Calculated properties

stannite Cu₂HgSiTe₄, mercury-site tungsten, sublattice concentration 1/4 by OFR2 (remark: doubtful: the moment doesn't fit the electron count, so bands are partly filled on this k-mesh) -> net spin magnetisation per cell 1.777 μB, max. atomic spin moment m_s 1.012 μB
Ta₃WCu₄Al₄ in Cm, monoclinic by optB88-vdW -> electronic density of states near the Fermi level (within about 0.4 eV) 0.429 states/eV per atom
ScZr2Rh4Zn in R-3m, Li substituting for Zn, 1 in 4 by r2SCAN+rVV10+SOC -> electronic density of states near the Fermi level (within about 0.4 eV) 0.506 states/eV per atom
MoWS₂Te₂ in P-6m2, hexagonal by rev-vdW-DF2 -> lattice constant a 3.334 Å, c-axis length 13.30 Å
Nb₂W₃Mo₄(10-10) slab in P-3m1, trigonal, film 7.7 angstroms in thickness by r2SCAN+SOC -> electronic density of states near the Fermi level (within about 0.2 eV) 0.772 states/eV per atom
Ta4NbVN6 in P-6, neutral Ta vacancy (site 2 of 3), 36-atom cell by r2SCAN meta-GGA -> mean outward NN displacement Δr around the defect 0.066 Å, largest displacement of a host atom 0.080 Å
VTe₂H in R3m, rhombohedral, nanosheet, 1 layer thick by HSE06+D3 -> electron affinity 3.71 eV
beta-As₂Te₃, tellurium-site chromium (3-fold site), sublattice concentration 1/21 by PBEsol+DMFT -> maximum PM-phase persistent d-shell moment 3.762 μB, largest unscreened (instantaneous) d-shell local moment 3.926 μB
cubic MgO₂, magnesium-site ruthenium, sublattice concentration 1/8 by HSE06 hybrid DFT (remark: doubtful: it includes the strain energy of another functional's geometry) -> substitutional energy 4.21 eV
ordered Si₀.₅Ge₀.₃₇₅Sn₀.₁₂₅ in C2, monoclinic, tin-site antimony, sublattice concentration 1/6 by HSE06 hybrid DFT (remark: doubtful) -> substitutional energy 0.60 eV
Pt₆Te₇I in Pm, monoclinic, intermediate defect pair by HSE06 hybrid DFT -> electronic density of states near the Fermi level (within about 0.4 eV) 0.324 states/eV per atom
TlNi₃O₆ in C2/m, monoclinic by HSE06 hybrid DFT -> electronic density of states near the Fermi level (within about 0.2 eV) 0.465 states/eV per atom